Computed values

1. Pt7Ni5 (P2/m), neutral Ni vacancy (next to 6 Ni and 6 Pt), 24-atom cell: HSE03 (remark: doubtful: the cells may be in different spin or electronic states, so their differences needn't come from the stated change) near-Fermi-level density of states (DOS, window half-width ≈ 0.4 eV) 0.465 states/eV per atom, DOS spin polarization near E_F -18.90 %, total magnetization of the cell 14.83 Bohr magnetons, maximum local spin moment 1.401 Bohr magnetons
2. Pt3V12As (Pmmm), neutral antisite Pt on the vanadium sublattice (Pt_V) (site 2 of 5), 32-atom cell: vdW-DF3-opt1 near-Fermi-level density of states (DOS, window half-width ≈ 0.4 eV) 1.079 states/eV per atom
3. CrMo3WC5 (Amm2): r²SCAN near-Fermi-level density of states (DOS, window half-width ≈ 0.4 eV) 0.227 states/eV per atom
4. Sn3Nb4 (I4/mmm), neutral Nb vacancy defect (VNb) (10-fold site), 35-atom cell: GGA-PBEsol near-Fermi-level density of states (DOS, window half-width ≈ 0.4 eV) 0.597 states/eV per atom
5. MnAl6 (Cmcm), Ag substituting for Mn, 1 in 6: GGA-PBEsol near-Fermi-level density of states (DOS, window half-width ≈ 0.4 eV) 0.334 states/eV per atom
6. Au7In6Sn2 (R3), Ge substituting for In (11-fold site), 1 in 12: vdW-DF3-opt2 near-Fermi-level density of states (DOS, window half-width ≈ 0.4 eV) 0.391 states/eV per atom
7. Mn2B (Fddd): r²SCAN+rVV10 near-Fermi-level density of states (DOS, window half-width ≈ 0.4 eV) 0.926 states/eV per atom
8. In2Ag7Au3 (P2/m), Cd incorporated on the In sublattice (CdIn), 1 in 4: r²SCAN near-Fermi-level density of states (DOS, window half-width ≈ 0.4 eV) 0.302 states/eV per atom
9. GaZnMg6 (Fmmm): r²SCAN+SOC near-Fermi-level density of states (DOS, window half-width ≈ 0.4 eV) 0.360 states/eV per atom
10. L10 AuCu (P4/mmm), Mo substituting for Au, 1 in 16: r²SCAN+rVV10 near-Fermi-level density of states (DOS, window half-width ≈ 0.4 eV) 0.361 states/eV per atom
11. hexagonal Co3N, Sb incorporated on the Co sublattice (SbCo), 1 in 18: GGA-PBEsol near-Fermi-level density of states (DOS, window half-width ≈ 0.4 eV) 1.180 states/eV per atom, DOS spin polarization near E_F -34.46 %, total magnetization of the cell 10.16 Bohr magnetons, maximum local spin moment 0.940 Bohr magnetons
12. Pd5Y2Si2 (P4/mmm), neutral Si vacancy defect (VSi), 36-atom cell: r²SCAN+SOC near-Fermi-level density of states (DOS, window half-width ≈ 0.4 eV) 0.354 states/eV per atom
13. CuPd6Pt (P4/mmm): r²SCAN near-Fermi-level density of states (DOS, window half-width ≈ 0.4 eV) 1.414 states/eV per atom
14. delafossite CoPdO2 (R-3m), Bi incorporated on the Co sublattice (BiCo), 25% Bi: rVV10 near-Fermi-level density of states (DOS, window half-width ≈ 0.4 eV) 0.517 states/eV per atom
15. RaPtBiO6 (P312), neutral Pt interstitial, 27-atom cell: HSE near-Fermi-level density of states (DOS, window half-width ≈ 0.4 eV) 0.365 states/eV per atom
16. NiCo2Fe5 (Pm), neutral Co vacancy defect (VCo) (8-fold site), 32-atom cell: r²SCAN near-Fermi-level density of states (DOS, window half-width ≈ 0.4 eV) 0.604 states/eV per atom, DOS spin polarization near E_F -57.89 %, total magnetization of the cell 71.34 Bohr magnetons, maximum local spin moment 2.985 Bohr magnetons